Simulation summary

When W substituting for Si in Bi2Si3O9 (P63/m) (1 in 6) is calculated with OFR2 (remark: doubtful: it includes the strain energy of another functional's geometry), the substitution energy E_sub is 4.71 eV.
We ran r2SCAN on Si incorporated on the Ag sublattice (SiAg) in tetragonal AISe (1 in 10) (remark: doubtful) and found that its substitution energy E_sub is 2.68 eV.